| Crystal | Symmetry | Functional | Mean carrier speed at the Fermi energy [10⁵ m/s] |
|---|---|---|---|
| ScBN$_2$ | P4/mmm | SCAN | 4.601 |